- cubic Mg2Ge, Y-on-Mg substitution, 1 in 32: r²SCAN+D3(BJ)-ATM+SOC substitutional energy -0.16 eV
- ordered Ta0.5Nb0.5W3 (Imm2), (010) facet, 11.2 Å film: HSE06 electron work function 4.84 eV
- ReLi5N4 (Pmmn), Mo-on-Re substitution, 1 in 4: SCAN calculated widest band gap in the vicinity of the Fermi level 2.677 eV, calculated E_LUMO − E_HOMO 0.482 eV
- CuFe2Sc5 (Fmmm), Ag-on-Cu substitution, 1 in 4: GGA-PBEsol average DOS within approximately ±0.4 eV of the Fermi level 1.110 states/eV per atom
- Tl6SePo2 (C2/m), (001) facet, 8.2 Å film: HSE06 calculated lowest direct bandgap 0.958 eV
- ordered Hf0.25Ti1.75N (Imm2), neutral vacant N site (site 3 of 3), 36-atom cell: r²SCAN+SOC average DOS within approximately ±0.4 eV of the Fermi level 0.520 states/eV per atom
- Ga4Ta2Sc, (101) thin film, about 13 Å thick (on the ordered crystal's own axes): GGA-PBEsol a-axis lattice constant 6.592 angstrom, b 8.572 angstrom, average distance from each atom to its closest neighbor 2.685 angstrom, thickness t measured between outermost atomic centres 10.96 angstrom
- elpasolite AlNaRb2F6 (Fm-3m), Pb-on-Al substitution, 1 in 4: HSE06 calculated widest band gap in the vicinity of the Fermi level 4.354 eV, calculated E_LUMO − E_HOMO 1.500 eV, total spin moment per cell 1 μ_B, largest local magnetic moment (spin contribution) 0.391 μ_B
- A15 AlNb3 (Pm-3n): r²SCAN mean atomic volume 17.4 A^3/atom
- In2Cu3Pd4 (C2/m), (010) facet, 4.0 Å film: PET-MAD-S 1.6 (machine-learned potential) surface energy σ 1.40 J m-2
- rock-salt SnSe (Fm-3m), I-on-Se substitution, 1 in 16: LDA (remark: doubtful: it includes the strain energy of another functional's geometry) substitutional energy 0.61 eV
- Sc3Te4 (C2/m): SOGGA (remark: doubtful: it includes the strain energy of another functional's geometry) formation energy -1.21 eV atom⁻¹